r²SCAN+rVV10 gives C12H16K2MgN12O16 [C2/m] a conduction-band effective mass at 9° from [10−1] of 1.4 m_e, a conduction-band effective mass at 24° from [101] of 7.5 m_e and an electron effective mass along b of 27 m_e.
DFT-r2SCAN gives SrMgO2 [Pnma] an electron effective mass along the a axis of 0.37 m_e, an electron effective mass along b of 0.39 m_e and an effective mass of electrons along the crystallographic c axis of 0.42 m_e.
DFT-r2SCAN predicts that Cr2S3 [P-31c] has a me* in the ab plane of 1.3 m_e and an effective mass of electrons along the crystallographic c axis of 0.45 m_e.
DFT-r2SCAN predicts that Sr2BiCuO6 [C2/m] has an electron effective mass along b of 2.3 m_e, a me* (3° from [001]) of 5.6 m_e and an electron eff. mass (3° off the (100) normal) of 12 m_e.
r²SCAN+rVV10 gives Rb2CdNp2Se6 [C2/m] an electron effective mass along the a axis of 17 m_e and an electron effective mass along b of 46 m_e.
DFT-r2SCAN predicts that Bi2ZnTiO6 [P4mm] has a me* in the ab plane of 0.37 m_e and an effective mass of electrons along the crystallographic c axis of 0.47 m_e.
r²SCAN+rVV10 gives C4HCl2NO2 [P2_1/c] an electron effective mass perpendicular to the ab plane of 1.6 m_e, an electron effective mass along b of 5.5 m_e and an electron effective mass along the a axis of 7.1 m_e.
DFT-r2SCAN gives CaPd3O6 [Cmmm] an electron effective mass along the a axis of 1.6 m_e, an effective mass of electrons along the crystallographic c axis of 1.8 m_e and an electron effective mass along b of 4.7 m_e.